Computed values

Compound, Symmetry, Case, Theory, Isomer shift against CaSnO3 or SnO2 (Sn) [mm/s], Quadrupole splitting (Sn) [mm/s], Field gradient Vzz (Sn) [×10²¹ V/m²], Field gradient's asymmetry (Sn)
Sc2Ir5Sn, Pbam, 119Sn Mössbauer spectrum, r²SCAN, 1.28, 0.51, -6.14, 0.22
CuZnSnO₄, #74, tin-119 Mössbauer spectra, r²SCAN, 0.23, 0.37, -4.27, 0.52